Simulation summary

CsPt2Pb intermetallic in P63/mmc, #194
functional: r²SCAN+rVV10
magnetic moment: 0.00 μB per atom

LaPdBi in P-4m2
functional: r²SCAN+rVV10
ΔEf: -1.05 eV per atom